Simulation summary

crystal	space group	case	functional	remark	result
β-Y<sub>2</sub>Si<sub>2</sub>O<sub>7</sub>	-	Sn<sub>Si</sub>, 1 of 6 replaced	HSE06 hybrid DFT	-	calculated width of the largest electronic gap close to E<sub>F</sub> 6.140 eV; calculated HOMO-LUMO energy gap ΔE<sub>HL</sub> 6.140 eV
La<sub>5</sub>Ge<sub>2</sub>Te	Fmmm, orthorhombic	Al<sub>Ge</sub> (site 2 of 2), 1 of 8 replaced	MACE-MPA-0 (machine-learned potential)	-	substitution energy 1.13 eV
AgCu2Cl4	P-42m	neutral Ag vacancy, 28-atom cell, from the pure elements	vdW-DF	doubtful	formation enthalpy 1.03 eV
La<sub>3</sub>TaO<sub>7</sub>	P-1, triclinic	N<sub>O</sub> (site 6 of 7), 1 of 28 replaced	r2SCAN meta-GGA	doubtful: two programs disagree under PBEsol	largest atomic spin magnetic moment 0.703 μB
BiGaO<sub>3</sub>	Pnma, orthorhombic	(001) surface, 10.8 Å thin film	HSE06 hybrid DFT	doubtful: the cells may differ in a second way, such as a distortion that only some of them made, so their differences needn't come from the stated change	calculated band-gap energy 3.65 eV
In<sub>2</sub>S<sub>3</sub>	I4<sub>1</sub>/amd, tetragonal	Pb<sub>In</sub> (site 2 of 3), 1 of 16 replaced	HSE06 hybrid DFT	-	substitution energy 1.66 eV
TiCu<sub>2</sub>Ga	Fm-3m, cubic	-	HSE06 hybrid DFT	-	DOS near E<sub>F</sub> (about ±0.2 eV) 0.316 states/eV per atom; average v<sub>F</sub> 6.674 10⁵ m/s
BaTiO<sub>3</sub>	Amm2, orthorhombic	Ni<sub>Ti</sub>, 1 of 8 replaced	r2SCAN meta-GGA	-	lattice constant a 3.953 angstrom; b lattice parameter 5.682 angstrom; c lattice constant 5.716 angstrom; average nearest-neighbor distance at the 6-coordinate dopant site 1.952 angstrom; ΔV/V (per-atom volumes) -1.401 %
FrRbK<sub>2</sub>BrCl<sub>3</sub>	Pm, monoclinic	-	MS1	-	cell volume per atom 38.3 Å3/atom
Au<sub>5</sub>Cu	P-62m, hexagonal	neutral O<sub>i</sub>, 36-atom simulation cell	r2SCAN+rVV10	doubtful	DOS near E<sub>F</sub> (about ±0.4 eV) 0.321 states/eV per atom
La4Ge3	I-43d	neutral Ge vacancy, 28-atom cell	r2SCAN meta-GGA	-	average outward displacement of the defect's nearest neighbors 0.071 angstrom; displacement d<sub>max</sub> of the most displaced host atom 0.130 angstrom
Sc<sub>5</sub>In<sub>3</sub>N<sub>8</sub>	P4mm, tetragonal	Pb<sub>In</sub> (site 2 of 3), 8.33% Pb substitution	GGA-PBEsol	doubtful	total spin magnetic moment of the cell 0.252 μB; largest atomic spin magnetic moment 0.024 μB
Ba<sub>6</sub>Pt<sub>2</sub>Au	P-31m, trigonal	neutral V<sub>Ba</sub>, 27-atom simulation cell	r2SCAN meta-GGA	-	average outward displacement of the defect's nearest neighbors 0.077 angstrom; displacement d<sub>max</sub> of the most displaced host atom 0.165 angstrom
PbZn3SSe3	Pmm2	-	GGA-PBEsol	-	electron effective mass 0.29 m_e
alpha-Sr2VO4	I4/mmm	(100) surface, 5.7 Å film	r2SCAN meta-GGA	-	surface formation energy 1.25 J m-2
Zr<sub>2</sub>IrP	P2<sub>1</sub>/m, monoclinic	(001) surface, 7.1 Å thin film	PET-OMat-S (machine-learned potential)	-	surface formation energy 1.48 J m-2
Ir<sub>4</sub>CuPd<sub>3</sub>	C222, orthorhombic	-	GGA-PBEsol	-	DOS near E<sub>F</sub> (about ±0.4 eV) 1.013 states/eV per atom; G<sub>H</sub> 125.5 GPa; Young's modulus E in the Hill approximation 329.2 GPa; maximum phonon frequency at Γ (simulation cell) 251.6 cm-1; ΔH<sub>mix</sub> relative to IrCu (I41/amd) and IrPd (I41/amd) -12.01 meV/atom; Voigt-Reuss-Hill Poisson ratio ν<sub>VRH</sub> 0.312
ZrTiI4	Cm	sheet, 3 layers	r2SCAN+D3(BJ)	-	average distance from each atom to its closest neighbor 2.857 angstrom; vertical height h between the lowest and highest atoms 18.99 angstrom; average layer spacing d<sub>avg</sub> 7.376 angstrom
MgCd<sub>3</sub>Zn<sub>2</sub>S<sub>6</sub>	P31m, trigonal	-	EV93	-	calculated band-gap energy 2.38 eV
PbO2	Pnma	Si substituting for Pb, 1 in 8	PET-OMat-S (machine-learned potential)	-	substitution energy -3.98 eV
Hf<sub>6</sub>Ta<sub>4</sub>Ga<sub>5</sub>Ge	C2/m, monoclinic	short dopant–dopant distance	N12	-	DOS near E<sub>F</sub> (about ±0.4 eV) 0.479 states/eV per atom
Ba<sub>2</sub>Hf<sub>2</sub>ZrO<sub>8</sub>	C2/m, monoclinic	-	OFR2	-	electron effective mass 1.34 m_e
Mg<sub>2</sub>CdSe<sub>3</sub>	Cc, monoclinic	P<sub>Se</sub> (site 2 of 3), 1 of 18 replaced	r2SCAN meta-GGA	-	total spin magnetic moment of the cell 1 μB; largest atomic spin magnetic moment 0.453 μB
Au<sub>2</sub>Zn<sub>2</sub>Al	-	(010)-oriented film, ~14 Å thick, indexed on the ordered crystal's axes	r2SCAN meta-GGA	-	vacuum work function 4.43 eV